First-principles data

1. Cu on the Al site at the (112)[1-10] symmetric tilt grain boundary in θ-CuAl2, lowest-energy configuration, 0.83 nm² per antisite atom: r2SCAN distance from the Cu antisite atom to the nearest other Cu atom 2.48 Å, r_min(Cu-Al), measured from the antisite atom 2.49 Å, Voronoi cell volume of the Cu antisite atom 12.8 Å³
2. m-ZrO2 (111) slab in vacuum (P21/c, 2 cation layers), per face and per 49 Å² cell: 4 O exchanged, each for 2 F: one-shot HSE06 on r²SCAN+rVV10 orbitals and geometries (remark: not checked against measurements) E_surf (mean of both faces, relative to the crystal and free HF and H2O at 0 K) -0.74 J m-2, E − E_ref (ref.: bulk monoclinic P21/c with isolated HF and H2O at 0 K) -567.6 meV per cation, reaction energy relative to the bare film per O replaced by 2 F, consuming HF and releasing H2O (negative if favorable) -1.509 eV, ΔIP vs. bare film (bulk VBM reference, mean of both surfaces) 2.82 eV
3. Si-centred dangling bond with O₂Si back-bonds near the interface of SiO2 on Si(001), model #2, 0.9 Å into the amorphous SiO2 from interface 1, total charge 0, reaction: Si• + H2 → Si-H + H: RPBE (remark: one path at one site in one model; the end is hardly a minimum; the same calculation in HSE06 missed its lab check) energy of the reaction-path end point relative to the neutral dangling bond and H2 at infinite separation 1.11 eV
4. monolayer NbOBr2 in the NbOI2 structure, at -2% strain along the halogen-bridged axis with the other axis held, relaxed from a polar start: r2SCAN (remark: not checked against measurements) lattice constant along the metal-oxygen chain axis 3.885 Å, lattice constant along the halogen-bridged axis 6.892 Å, thickness between the outermost atomic planes 4.23 Å, metal dimerization (long minus short metal-metal distance across the halogen bridges) 0.950 Å, in-plane P_2D 150 pC/m, mean effective charge of a metal cation over its polar off-centre shift 9.6 e
5. dissociation of [Mn(HO2)(H2O)5]²⁺ into [Mn(O2)(H2O)4]⁺, H2O and H⁺ in water, ligand, in any protonation state: peroxide: ωB97M-V/SMD//B3LYP-D4 with no outer waters and a literature proton hydration energy (remark: this method missed its lab check; the method's mean absolute error on like measurements is 4.1 log units; spin-contaminated) −log Ka at 25 °C -6.7, standard free energy of reaction (ΔG°_r, 25 °C) -38.2 kJ/mol
6. a-InGaZnO4 model prepared by cooling at 270 K/ps, O atom (bonded to 1 Ga and 2 Zn; 3.19 Å from the defect) at an O vacancy (charge 0; the missing O was bonded to 2 In and 2 Zn; nearest metals In at 1.4 Å, Zn at 2.0 Å, Zn at 2.0 Å, Zn at 3.3 Å and Ga at 3.3 Å): r2SCAN (remark: such values missed their lab check; a learned potential made the glass; the structure isn't a minimum in HSE06; includes a lasting rearrangement of the glass) ¹⁷O NMR quadrupolar coupling parameter C_Q 5.66 MHz, ηQ 0.12
7. gas-phase dissociative electron attachment e⁻ + SiH2(OiPr) → SiH2 + OiPr⁻: PBE0-D3(BJ)//ωB97X-D3(BJ) (remark: not checked against measurements) thermochemical threshold at 0 K 2.18 eV
8. F/NH-terminated β-Si3N4(0001) (6.0 F/nm², 6.0 NH/nm²), ligand transfer F* + SiCl4 → Cl* + SiFCl3, which hands Cl to a top Si atom (originally bonded to 3 N and 1 F), A = 1.50 nm² per surface cell: rev-vdW-DF2//r²SCAN+rVV10 (remark: not checked against measurements) adsorption energy before reaction (negative if bound) -0.32 eV, ΔEr from isolated reactants to desorbed products 0.11 eV, energy of the adsorbed product state with respect to the separated reactants -0.22 eV, desorption energy of the volatile product 0.33 eV
9. the reaction Mo(CO)6(g) + 2 O3(g) → Mo(s) + 6 CO2(g): ωB97M-V with measured sublimation enthalpies (remark: this method missed its lab check) heat of reaction at 298 K (ΔH) -18.95 eV
10. gas-phase ligand exchange between MoF6 and TiCl4 to form MoClF5 and TiCl3F: PBE0-D3(BJ)//ωB97X-D3(BJ) (ωB97X-V for some structures) (remark: not checked against measurements) enthalpy of the singlet transition state for step 1 of 2 relative to the separated reactants at 298 K 44.4 kJ/mol
11. aqueous cleavage of the Si-F bond of Si(OH)3-F by water (helped by NH4⁺), 3 additional explicit waters, etchant concentration 1 mol/L, associative mechanism, alternative to the lowest-energy path located: ωB97M-V/SMD//B3LYP-D4 (remark: this method missed its lab check) largest free energy barrier at 25 °C measured from the reactants or any preceding minimum 85.3 kJ/mol
12. BCl3 on a-Al2O3 with 7.2 F per nm², undissociated, 0.90 molecules/nm²: rev-vdW-DF2//r²SCAN+rVV10 (remark: not checked against measurements; partly dissociated, with a bond stretched by over 18%; one small patch, and a learned potential made the glass; the surface is metastable, as it has a lower form; at best metastable, as a reacted form is lower in r2SCAN+rVV10; a bond of the surface opens) adsorption energy (negative if bound) -1.36 eV